First-principles data

r²SCAN+rVV10 with HSE06 band edges run on Rb2CaH4(001)/scandium oxide (100) heterostructure finished: valence-band offset (Rb2CaH4 minus Sc2O3) = 1.31 eV, conduction-band offset (Rb2CaH4 minus Sc2O3) = 0.05 eV
dielectric-dependent PBE0 run on a-Ga0.6Al0.4O1.5/single-layer molybdenum disulfide insulator-semiconductor interface (remark: a learned potential made the glass; this method failed its lab check) finished: calculated gate dielectric bandgap = 5.384 eV
r²SCAN+rVV10 run on scandium oxide (100) covered by NiSi3P4(100) finished: separation work = 1.55 J m-2, d_min (film–substrate) = 1.64 Å, interface dipole potential step ΔV = 1.39 eV
DFT-r2SCAN run on Hf2Ni on a germanium(001) substrate finished: interfacial energy σ = 0.08 J m-2
r²SCAN+rVV10 with HSE06 band edges run on diplatinum silicide (112) contact on tetragonal barium titanate (110) (remark: this method failed a lab check: a barrier's change between two metals on one substrate) finished: Schottky barrier Φn = 0.02 eV, Schottky barrier Φp = 3.27 eV
DFT-r2SCAN run on interstitial O at the C54-TiSi2(010)/Si(001) interface, sheet concentration of 1.35×10¹⁴ atoms/cm² (remark: an idealized interface; this method failed its lab check) finished: Schottky barrier height change for electrons relative to the clean interface = -0.01 eV
r²SCAN+rVV10 run on copper(I) bromide (100) covered by cadmium tin phosphide (100), fit 2 finished: separation work = 0.95 J m-2, closest approach of atoms across the junction = 2.16 Å, interfacial dipole shift = -0.42 eV
r²SCAN+rVV10 run on Ti3InN(110) covered by pentatungsten trisilicide (110) finished: separation work = 4.31 J m-2, d_min (film–substrate) = 2.47 Å, Φ(W5Si3) − Φ(Ti3InN) = 1.21 eV
a dielectric-dependent hybrid + SOC run on β-Ga2O3/β-(In0.125Ga0.875)2O3 heterojunction on a (010) β-Ga2O3 substrate (remark: this method failed a lab check: barrier for holes) finished: valence-band offset (β-Ga2O3 minus β-(In0.125Ga0.875)2O3) = 0.043 eV
r²SCAN+rVV10 run on wurtzite-type aluminum nitride (10−10)–beryllium(0001) interface (remark: this method failed its lab check) finished: ideal work of separation (W_sep) = 1.94 J m-2, adhesion energy Wad (capped at twice the metal's surface energy) = 1.94 J m-2, θc = 92 °
r²SCAN+rVV10 run on monoclinic HZO(001) [ferroelectric hafnia (100)] covered by tungsten disilicide (001) finished: d_min (film–substrate) = 1.69 Å, interface dipole potential step ΔV = 0.32 eV
r²SCAN+rVV10 with HSE06 band edges run on strontium titanate (110)/ScAuSn(110) heterostructure finished: valence-band offset (SrTiO3 minus ScAuSn) = -3.39 eV, conduction-band offset (SrTiO3 minus ScAuSn) = -0.21 eV
r²SCAN+rVV10 with HSE06 band edges run on C2/c Li3TaO4(001) on I-42d MgGeAs2(001) finished: valence-band offset (Li3TaO4 minus MgGeAs2) = -4.23 eV, conduction-band offset (Li3TaO4 minus MgGeAs2) = 0.41 eV
r²SCAN+rVV10 run on Pmc21 ScAlN2(010) [wurtzite (10-10)] on F-43m BP(100) finished: d_min (film–substrate) = 1.44 Å, interface dipole potential step ΔV = -4.00 eV
r²SCAN+rVV10 run on F-43m AlAs(110) on F-43m ZnSe(110) finished: valence-band offset (AlAs minus ZnSe) = 0.49 eV [experimental value: the interface of ZnSe with AlAs: valence band offset 0.4 eV (AlAs's edge is the higher)]
r²SCAN+rVV10 with HSE06 band edges run on Fd-3m ZnAl2O4(100) on P4/nmm NdOCl(001) (remark: 4f levels left out) finished: valence-band offset (ZnAl2O4 minus NdOCl) = -0.64 eV, conduction-band offset (ZnAl2O4 minus NdOCl) = -0.54 eV
r²SCAN with HSE06 band edges run on PdCu on an InGaP2(001) substrate (remark: this method failed its lab check) finished: Schottky barrier Φn = 0.87 eV, Schottky barrier Φp = 0.86 eV
r²SCAN+rVV10 run on Im-3m Fe(111) on P-3m1 HfTe2(0001) finished: separation work = 1.93 J m-2, d_min (film–substrate) = 2.55 Å, Φ(Fe) − Φ(HfTe2) = -1.01 eV
DFT-r2SCAN run on largely disordered Ta3Ca/a-ZrO2 stack, with 2 interfacial O atoms per nm² (remark: a learned potential made the glass) finished: metal work function after separation from the dielectric = 3.476 eV, unrelaxed interfacial separation energy per unit area = 4.658 J m-2
r²SCAN+rVV10 run on VSi-terminated A15-type trivanadium silicide (001)–platinum(001) interface finished: interface distance d_int = 1.86 Å
r²SCAN+rVV10 run on single-layer WSSe (Se side down)/molybdenum(110) finished: unrelaxed separation energy per unit area = 1.379 J m-2, vertical distance between the monolayer and the surface = 2.532 Å, contact work function = 4.677 eV, VL shift on addition of the two-dimensional layer = 0.169 eV
r²SCAN+rVV10 run on molybdenum(110) covered by strontium fluoride (111) (remark: this method missed its lab check) finished: bulk static dielectric constant of the film material along the film normal = 6.49, high-frequency relative permittivity ε∞ of the film's bulk crystal along the interface normal = 2.18
r²SCAN+rVV10 run on RbLaO2(10-14) covered by ytterbium(100) (remark: this method failed a lab check: work of separation) finished: separation work = 1.10 J m-2
DFT-r2SCAN run on crystalline TaZrN2/a-ZrO2 stack (remark: a learned potential made the glass; this method failed its lab check) finished: effective work function of the metal on the dielectric = 4.131 eV
r²SCAN with HSE06 band edges run on Ta3Sn on InGaP2(001) (remark: this method failed its lab check) finished: Schottky barrier Φn = 0.82 eV, Schottky barrier Φp = 0.91 eV
r²SCAN+rVV10 run on P6/mmm YCu5(10-10) on P63/mmc CaIn2P2(0001) finished: d_min (film–substrate) = 2.48 Å, interface dipole potential step ΔV = -0.84 eV
r²SCAN+rVV10 with HSE06 band edges run on β-YF3-type yttrium fluoride (111)–titanium aluminide (101) interface finished: Schottky barrier Φn = 3.33 eV
r²SCAN+rVV10 run on cubic germanium telluride (100) covered by silicon carbide (110) (F-43m) finished: separation work = 1.47 J m-2, d_min (film–substrate) = 2.05 Å, interface dipole potential step ΔV = 0.93 eV
r²SCAN+rVV10 with HSE06 band edges run on indium nitride (10-10)/zinc germanium nitride (010) heterostructure finished: valence-band offset (InN minus ZnGeN2) = 0.42 eV, conduction-band offset (InN minus ZnGeN2) = -2.16 eV
r²SCAN+rVV10 run on strontium nitride bromide (10-14) covered by Zr3Te(110) finished: d_min (film–substrate) = 2.05 Å, interface dipole potential step ΔV = 2.16 eV
r²SCAN+rVV10 with HSE06 band edges run on copper(I) bromide (110)/AlGaN2(100) [wurtzite (11-20)] heterostructure finished: valence-band offset (CuBr minus AlGaN2) = 0.84 eV, conduction-band offset (CuBr minus AlGaN2) = -1.36 eV
DFT-r2SCAN run on largely disordered titanium trialuminide/a-HfO2 stack, with 7 interfacial O atoms per nm² (remark: a learned potential made the glass) finished: metal work function after separation from the dielectric = 4.429 eV